monoclinic Sc2Sr2O5 (space group C2/m) by r²SCAN => ε_s 13.4
rhombohedral AlMg3Ba2 (space group R-3m) by PBEsol => near-Fermi-level density of states (DOS, window half-width ≈ 0.2 eV) 0.836 states/eV per atom, modulus of rigidity (Hill average) 16.41 GPa, polycrystalline Young's modulus (Hill) 41.10 GPa, elastic stiffness c11 50.47 GPa, elastic stiffness c12 17.74 GPa, elastic stiffness c13 15.74 GPa
trigonal BiCdBaH (space group P3m1) by HSE06 => atomic volume 27.3 Å3/atom
orthorhombic Mg2NaCsSbAs (space group Imm2) by r²SCAN => average distance from As to its 4 nearest neighbors 2.699 Å
MoRu2Si (space group P4/mmm) by PET-MAD-S 1.6 (machine-learned potential) => elastic stiffness c44 118.9 GPa, ν_H 0.305, longitudinal wave velocity of the polycrystalline aggregate 6.222 km/s, S-wave velocity of the polycrystalline material 3.298 km/s, Debye temperature Θ_D from the average sound velocity 461.8 K
tetragonal SnBaLi2O4 (space group I-42m) by r²SCAN+D3(BJ) => atomic volume 13.8 Å3/atom
rhombohedral PbAg2Se2O8 (space group R-3m) by MACE-MPA-0 (machine-learned potential) => formation enthalpy -0.78 eV/atom
trigonal Al3InP3As (space group P3m1) by BEEF-vdW => formation enthalpy -0.47 eV/atom
Gd2Si2O7 (space group C2/m), -0.75% biaxial strain in the (100) plane by PBEsol => maximum site-projected spin moment 6.859 μ_B, total energy per atom referenced to zero strain 0.786 meV/atom, average of the two in-plane principal stresses (tension taken as positive) -1.260 GPa
tetragonal PtIrW2 (space group P4/mmm) by PET-OMat-S (machine-learned potential) => atomic volume 15.4 Å3/atom
Ti3WIr2 (space group P4/mmm) by vdW-DF-cx => calculated bandgap 0.00 eV
cubic AlAu (space group P213), fixed PdAl cell by OFR2 => calculated bandgap 0.00 eV; vs observed: unstrained AlAu (phase not stated): band gap = 0 eV (metallic, no gap)